## amorphous mixed oxide of indium, gallium and zinc in the atomic proportions 2:3:1, Ga atom (bonded to 4 O and 1 H; to 4 O without the defect; 1.97 Å from the defect) at interstitial H (charge -1; as H on metal; nearest metals Ga at 1.9 Å, Ga at 2.0 Å, In at 2.0 Å, Zn at 2.6 Å and In at 3.3 Å)
HSE06 on r2SCAN geometries results
remark: such values missed their lab check; a learned potential made the glass; usually not the lowest form at this charge
⁷¹Ga C_Q: 25.2 MHz

## a free-standing (111) film of 5 cation layers cut from cubic (fluorite, Fm-3m) CeO2, in-plane lattice relaxed, with areas as cut, bare
one-shot HSE06 on r2SCAN+rVV10 orbitals and geometries results
remark: not checked against measurements; the k-mesh can miss a band edge
ionisation potential averaged over the two faces: 7.33 eV

## Mo3Al (Pm-3n), B bound to the Al vacancy
r2SCAN+rVV10 on rescaled r2SCAN geometries results
remark: not checked against measurements
log10 of the vacancy-to-host-atom ratio at which half of the boron is trapped at 100 °C: -63.0
log10 of the vacancy-to-host-atom ratio at which half of the boron is trapped at 400 °C: -35.2
log10 of the vacancy-to-host-atom ratio at which half of the boron is trapped at 800 °C: -22.3

## reaction Ir(EtCp)(chd)* → Ir(chd)* + (EtCp)* on Ir(211) precovered with 5.5 H per nm², 1.82 nm² cell, chd: 1,3-cyclohexadiene
harmonic transition-state theory on rev-vdW-DF2 results
remark: this method missed its lab check on clean surfaces' barriers; an adsorbate's ring lies on the surface, and has nearly left its metal; may be too fast, as any rise to the separated fragments isn't counted
log10 kf(200 °C) in s⁻¹: 11.4
log10 kf(300 °C) in s⁻¹: 11.8
log10 kf(400 °C) in s⁻¹: 12.0

## β-silicon nitride (P6_3/m), interstitial O adjacent to a Hf-on-Si substitution (O(i)–Hf(Si)), charge -1, spin 1/2, about C1 symmetry, nucleus: Hf with 4 N at 1.99 to 2.08 Å and 1 O at 2.04 Å, part of the defect, 2.04 Å from the atom with the most spin
DD-PBE0 on HSE06 geometries results
remark: this charge is never the stable one; the isotropic part lacks core polarization
¹⁷⁷Hf Fermi contact hyperfine interaction: -30.8 MHz
¹⁷⁷Hf anisotropic hyperfine parameter b (A∥ = a + 2b): 1.55 MHz

## H_i defect in amorphous In-Ga-Sn-Zn oxide (In:Ga:Sn:Zn = 2:1:1:2), number of atoms: 145, sample index: 6
HSE06 hybrid DFT results
remark: a learned potential made the glass; not checked against measurements; the RPA puts such levels lower in energy
thermodynamic transition level (+1/-1) below EC (most favorable site per charge state, only hydride configurations at q = -1): -1.20 eV
Ec − E(+1/-1), lowest-energy site for each charge state: -0.92 eV

## amorphous mixed oxide of indium, gallium and zinc in the atomic proportions 3:2:1, O atom (bonded to 2 In and 2 Ga; 2.57 Å from the defect) at an O vacancy holding one H (charge +1; as H on metal; the missing O was bonded to 2 In and 1 Ga; nearest metals Ga at 1.8 Å, In at 2.2 Å, In at 2.3 Å, In at 3.6 Å and Ga at 3.7 Å)
LAK on r2SCAN geometries results
remark: such values missed their lab check; a learned potential made the glass
electric quadrupole coupling constant C_Q of the O-17 nucleus: 0.97 MHz

## Si(100)-(2×1), with one Cl on each dimer atom, etch step Cl(g) → Cl (on its neighbour Si), with none of the surface's bonds parted (the first reaction of Cl• near the C-Si back bond of (*Si)2(*SiCl)CCl; C in place of the reacting Si atom), 1.18 nm² cell
r2SCAN+rVV10 results
remark: this method missed its lab check on barriers; a structure isn't fully relaxed; another bond may react more easily; its electronic state is in doubt; semilocal DFT tends to lower or remove radicals' barriers; the etchant has already bound at the start; the saddle may be that of another motion
ΔE‡ relative to the initial state: 0.14 eV